Simulation summary

Q: What does SevenNet-l3i5 (machine-learned potential) give for NbMo₃ (space group #65)?
A: The incompressibility is 243 GPa.

Q: What does PBEsol give for ThPb₂ (space group #129)?
A: The incompressibility is 68 GPa.